Task: estimate the r2SCAN result for the neutral Ge(Pd) defect in WPdNi2Ge2 (#99) (24 atoms per supercell).
Answer: near-Fermi-level density of states (DOS, window half-width ≈ 0.4 eV) 0.574 states/eV per atom

Q: What does PBEsol give for a (100)-oriented Ba2Au2Sn surface (#71) (9.5 Å thick film)?
A: The surface energy is 0.63 J/m^2.

Task: estimate the MACE-MPA-0 (machine-learned potential) result for the (100) surface of SrAuP (I-4m2) (8.6 Å film).
Answer: surface energy 0.74 J/m^2

Task: estimate the PBEsol result for the Pt(Ni) defect (site 1 of 3) in Ni3Cu (#25) (1 out of 24).
Answer: near-Fermi-level density of states (DOS, window half-width ≈ 0.4 eV) 1.447 states/eV per atom, near-E_F spin polarization -52.91 %, net magnetic moment of the simulation cell (spin only) 11.95 μB and maximum site-projected spin moment 0.574 μB